{"formula": "Sn2Ge2Te3S3", "sg": "#4", "xc": "rVV10", "E_f [eV/atom]": -0.29}
{"formula": "Bi2Se2IBr", "sg": "Pmn21", "xc": "rev-vdW-DF2", "E_f [eV/atom]": -0.61}
{"formula": "In3P2As", "sg": "Imm2", "xc": "PET-MAD-S 1.6+D3(BJ) (machine-learned potential)", "E_f [eV/atom]": -0.36}
{"formula": "MgZn3Sn2Si2O12", "sg": "#146", "xc": "PBEsol", "E_f [eV/atom]": -2.06}
{"formula": "CdMgO2", "sg": "#166", "xc": "r2SCAN", "E_f [eV/atom]": -2.06}
{"formula": "Li2AlGaI8", "sg": "I-42m", "xc": "rev-vdW-DF2", "E_f [eV/atom]": -0.88}
{"formula": "SnGeBi3SbSe8", "case": "freestanding sheet", "xc": "PBEsol", "E_f [eV/atom]": -0.30}
{"formula": "BiSbSTe2", "sg": "#12", "xc": "PBE+D3(BJ)", "E_f [eV/atom]": -0.27}
{"formula": "SnGeTe3Se", "case": "freestanding sheet", "xc": "PET-OMat-S (machine-learned potential)", "E_f [eV/atom]": -0.04}
{"formula": "Na5InSe4", "sg": "#11", "xc": "PBE", "remark": "doubtful: it includes the strain energy of another functional's geometry", "E_f [eV/atom]": -1.00}
{"formula": "Eu3Zn6As4P2", "sg": "#12", "xc": "r2SCAN", "remark": "doubtful: it includes the strain energy of another functional's geometry", "E_f [eV/atom]": -0.84}
{"formula": "Sc3Al2N5", "sg": "#12", "xc": "optB88-vdW", "remark": "doubtful: it includes the strain energy of another functional's geometry", "E_f [eV/atom]": -1.81}